{"formula": "GaSb", "sg": "P42/mnm", "case": "(001) surface, 4.3 Å film", "measured": "GaSb (zincblende, F-43m): electron affinity = 4.03 eV (298 K)", "xc": "vdW-DF2", "electron affinity [eV]": 4.29}
{"formula": "orthorhombic Ir5Rh(110) slab", "sg": "Amm2, orthorhombic", "case": "5.8 Å thick film", "xc": "DFT-PBEsol", "mean distance to the nearest neighbour [Å]": 2.569, "distance between the film's outermost nuclei [Å]": 4.355, "shortest distance between two atoms [Å]": 2.543}
{"formula": "hexagonal AlCaCu2", "sg": "P6_3/mmc, hexagonal", "case": "point defect V_Cu^{×}, simulation box of 32 atoms", "xc": "DFT-PBEsol", "density of states within about 0.4 eV of the Fermi level [states/eV per atom]": 0.480}
{"formula": "orthorhombic LaRu2Sb2", "sg": "Cmme, orthorhombic", "case": "point defect Pt_Ru (5-fold site), 1 out of 12", "xc": "vdW-DF-cx", "density of states within about 0.4 eV of the Fermi level [states/eV per atom]": 0.616}
{"formula": "hexagonal Ca2IrMg3(10-10) slab", "sg": "P6_3/mmc, hexagonal", "case": "5.1 Å thick film", "xc": "DFT-PBEsol", "surface energy [J/m²]": 0.75}
{"formula": "tetragonal ordered TaW0.2Mo0.8", "sg": "P4/mmm, tetragonal", "xc": "SevenNet-l3i5 (machine-learned potential)", "volume [Å³ per atom]": 17.0}
{"formula": "orthorhombic O4SnSr2(110) slab", "sg": "Cmce, orthorhombic", "case": "7.8 Å thick film", "xc": "WC", "electron affinity [eV]": 2.51}
{"formula": "monoclinic AgPd8Zn2", "sg": "C2/m, monoclinic", "xc": "r2SCAN+SOC", "density of states within about 0.4 eV of the Fermi level [states/eV per atom]": 0.732}
{"formula": "monoclinic Ag3GaMgZn", "sg": "P2_1/m, monoclinic", "case": "point defect Ga_Zn^{×}, 36-atom supercell, elemental reference states", "xc": "MACE-MPA-0 (machine-learned potential)", "defect formation energy [eV]": 0.02}
{"formula": "MgSc2Se", "sg": "R-3m", "case": "(11-20) surface, 3.6 Å film", "xc": "r2SCAN+D3(BJ)-ATM", "density of states within about 0.2 eV of the Fermi level [states/eV per atom]": 1.392}
{"formula": "monoclinic Pd5Te", "sg": "C2/m, monoclinic", "xc": "DFT-PBEsol", "energy of formation [eV per atom]": -0.20}
{"formula": "triclinic AsB5Bi2P2", "sg": "P1, triclinic", "xc": "PBEsol+D3(BJ)", "volume [Å³ per atom]": 14.6}
{"formula": "orthorhombic MoSi2Ta3(110) slab", "sg": "Fmm2, orthorhombic", "case": "8.7 Å thick film", "xc": "DFT (r2SCAN)", "mean distance to the nearest neighbour [Å]": 2.566, "distance between the film's outermost nuclei [Å]": 7.166, "shortest distance between two atoms [Å]": 2.504}
{"formula": "tetragonal AlCu3Ti4", "sg": "P4mm, tetragonal", "case": "point defect V_Ti^{×} (site 4 of 4), simulation box of 32 atoms", "xc": "DFT-PBEsol", "density of states within about 0.4 eV of the Fermi level [states/eV per atom]": 0.646}
{"formula": "Cd2HgTe3", "case": "(010) slab, film thickness ~14 Å, {110}-oriented with respect to the parent cubic axes, S in place of the outermost Te", "xc": "DFT (r2SCAN)", "electron affinity [eV]": 4.53}
{"formula": "Ti2In5", "sg": "P4/mbm", "case": "(100) surface, 5.0 Å film", "xc": "PET-OMat-S (machine-learned potential)", "surface energy [J/m²]": 1.03}
{"formula": "tetragonal Cl5Cs2OTa", "sg": "I4mm, tetragonal", "case": "point defect Cu_i^{×}, simulation box of 36 atoms", "xc": "DFT (r2SCAN)", "largest shift of a host atom [Å]": 0.384}
{"formula": "cubic MgPdZnZr(110) slab", "sg": "F-43m, cubic", "case": "4.6 Å thick film", "xc": "DFT-PBEsol", "work function [eV]": 3.96}
{"formula": "InAl3PAs3", "sg": "R3m", "case": "(11-20) surface, 4.1 Å film", "xc": "DFT-PBEsol", "electron affinity [eV]": 3.78}
{"formula": "orthorhombic ordered La2S0.5Se2.5", "sg": "Immm, orthorhombic", "xc": "hybrid DFT (HSE06)", "calculated band gap [eV]": 1.36}
{"formula": "tetragonal Ge2Pt7Zr(100) slab", "sg": "I4/mmm, tetragonal", "case": "8.0 Å thick film", "xc": "DFT (r2SCAN)", "surface energy [J/m²]": 1.83}
{"formula": "monoclinic BiGaIn2S6(010) slab", "sg": "P2_1/m, monoclinic", "case": "7.6 Å thick film", "xc": "r2SCAN+D4", "electron affinity [eV]": 4.18}
{"formula": "tetragonal Ag2O4SiZn(100) slab", "sg": "I-4, tetragonal", "case": "4.9 Å thick film", "xc": "MS0", "electron affinity [eV]": 3.64}
{"formula": "tetragonal HfIn2Pd", "sg": "P4/mmm, tetragonal", "case": "point defect Zn_In, 1 out of 16", "xc": "DFT (r2SCAN)", "lattice constant a [Å]": 3.181, "lattice constant c [Å]": 7.579, "mean distance from the doped site to its 13 nearest neighbours [Å]": 3.015, "change in volume per atom [%]": -1.056}